Formula & Symmetry & System & Functional & Remark & Result \\
\hline
AgAu₄Pt & Cmc2₁ & (110) face, 8.4 Å slab & r2SCAN+SOC & doubtful & DOS within ~0.2 eV of E_F 0.445 states/eV per atom \\
CdGa4Sb4S & R3m & - & MACE-MPA-0+D3(BJ) (machine-learned potential) & - & heat of formation -0.21 eV/atom \\
Ga₃AlP₂As₂ & P1̄ & - & r2SCAN+D4 & - & orientationally averaged effective hole mass (harmonic average) 0.243 mₑ; enthalpy of mixing ΔH_mix from the P21/m end members Ga₂PAs and Al₂PAs -6.337 meV/atom \\
BiY₄Te₃ & Cmmm & - & hybrid DFT (HSE06) & - & calculated VBM–CBM gap 0.00 eV \\
MgMn2F6 & R-3 & (0001) surface, 5.1 Å film & DFT (r2SCAN) & - & E_vac − E_CBM 2.71 eV \\
Pb₂NaK₂Cl₈ & P1̄ & - & PBEsol+D3 & doubtful: it includes the strain energy of another functional's geometry & enthalpy of mixing ΔH_mix from the P1̄ end members K₃Pb₂Cl₈ and Na₃Pb₂Cl₈ 0.427 meV/atom \\
Ga₃In₃PSb₅ & Cm & neutral Hᵢ, 36-atom supercell, elemental reference states & PET-MAD-S 1.6 (machine-learned potential) & - & formation enthalpy 0.96 eV \\
ZrFe10Si2 & C2/m & Sn substituting for Si, 1 in 4 & DFT-PBEsol & - & DOS within ~0.4 eV of E_F 0.953 states/eV per atom; spin polarization around the Fermi energy -12.38 %; total magnetic moment per cell 37.7 μB; largest local magnetic moment (spin contribution) 2.279 μB \\
Ag₂MgTeSe₄ & Imma & In_Mg, on 1 of 4 sublattice sites & r2SCAN+SOC & doubtful: it includes the strain energy of another functional's geometry & substitution energy 1.08 eV \\
YO & R3̄m & (112̄0) face, 10.7 Å slab & HISS+SOC & doubtful: it includes the strain energy of another functional's geometry & E_surf 1.01 J m⁻² \\
Rh₂FeSe₄ & P1̄ & Al_Fe, on 1 of 4 sublattice sites & DFT (r2SCAN) & doubtful: the moment doesn't fit the electron count, so bands are partly filled on this k-mesh & calculated E_LUMO − E_HOMO 0.000 eV \\
InPd₂Th₂ & P4/mbm & (100) face, 7.8 Å slab & hybrid DFT (HSE06) & - & DOS within ~0.2 eV of E_F 0.559 states/eV per atom \\
AuPt₁₂Sb₃ & P4/mmm & neutral Sbᵢ, cell size N_atoms = 32 & DFT (r2SCAN) & doubtful: the cell's symmetry or starting geometry may have kept it from a lower structure & largest host-atom relaxation distance 1.058 angstrom \\
inverse Heusler CoMn₂Si & F4̄3m & - & r2SCAN-L & doubtful & DOS within ~0.4 eV of E_F 0.576 states/eV per atom; spin polarization around the Fermi energy 92.89 %; largest local magnetic moment (spin contribution) 2.687 μB \\
Ba3Sr3SnPb2Ge3 & C2 & - & hybrid DFT (HSE06) & - & calculated VBM–CBM gap 0.00 eV \\
Sc3Ru2PdIn3 & P-62m & (10-10) surface, 19.8 Å film & DFT (r2SCAN) & - & work function 3.79 eV \\
SnY₂N & P6₃/mmc & - & vdW-DF3-opt2 & - & DOS within ~0.2 eV of E_F 0.305 states/eV per atom \\
B₅N₄P & Imm2 & neutral V_B (next to 3 N), cell size N_atoms = 70 & DFT (r2SCAN) & - & largest host-atom relaxation distance 0.261 angstrom \\
Ir₂Sc₃Mg & P4/mmm & Cd_Mg, on 1 of 4 sublattice sites & DFT (LDA) & doubtful: it includes the strain energy of another functional's geometry & substitution energy -0.58 eV \\
Zn₃ScMg & P2₁/m & neutral Mg_Zn (3-fold site), cell size N_atoms = 40 & hybrid DFT (HSE06) & - & DOS within ~0.4 eV of E_F 0.385 states/eV per atom \\
Sc2Fe3Ir & R-3m & Ni substituting for Fe, 1 in 12 & optB88-vdW & - & DOS within ~0.4 eV of E_F 0.926 states/eV per atom; spin polarization around the Fermi energy -15.98 %; total magnetic moment per cell 17.53 μB; largest local magnetic moment (spin contribution) 1.803 μB \\
PtLa₂As₂ & P6₃/mmc & - & PET-OMat-S (machine-learned potential) & without LO-TO splitting & top zone-centre optical mode 190 cm⁻¹ \\
NaBa3Ru2O9 & P63/mmc & Sb substituting for Ru, 1 in 4 & SOGGA11-X & not the ground state & total magnetic moment per cell 7 μB; largest local magnetic moment (spin contribution) 1.763 μB \\
Zr₂Hf₃CN₄ & C2/m & Pb_Zr, on 1 of 6 sublattice sites & HISS & - & DOS within ~0.4 eV of E_F 0.206 states/eV per atom \\
Ga₃Sc₂YN₆ & C2/m & neutral V_N (site 1 of 2), cell size N_atoms = 36 & hybrid DFT (HSE06) & - & calculated largest E_g near the Fermi energy 1.321 eV; calculated E_LUMO − E_HOMO 0.000 eV \\
GaZn₄Ba₅ & P4/mmm & (110) face, 11.3 Å slab & hybrid DFT (HSE06) & - & work function 2.45 eV \\
Cu₂Li₂TeO₆ & C2/m & Na_Li, on 1 of 8 sublattice sites & DFT (r2SCAN) & - & a 5.708 angstrom; cell parameter along the b axis 8.603 angstrom; c-axis lattice parameter 5.435 angstrom; average distance from the dopant site to its 4 nearest neighbors 2.247 angstrom; relative change in volume per atom 2.237 % \\
InAuLa & Pnma & (110) face, 8.1 Å slab & AM05 & doubtful: it includes the strain energy of another functional's geometry & E_surf 1.18 J m⁻² \\
NaKTeBr₆ & P312 & - & r2SCAN+rVV10 & doubtful & orientationally averaged effective hole mass (harmonic average) 2.429 mₑ \\
AgAu₄ & C2/m & - & DFT (r2SCAN) & - & a 9.152 angstrom; cell parameter along the b axis 4.130 angstrom; c-axis lattice parameter 6.451 angstrom; theoretical density 17.02 g cm⁻³; avg. NN distance r_NN 2.899 angstrom; β (conventional cell) 134.2 degrees \\
Zn₄Ni₃Pt & Pmmm & - & DFT (LDA) & - & DOS within ~0.4 eV of E_F 0.347 states/eV per atom \\
TiGeO₄ & Cmmm & neutral Ti_Ge, cell size N_atoms = 24 & DSH & - & calculated largest E_g near the Fermi energy 4.068 eV; calculated E_LUMO − E_HOMO 4.068 eV \\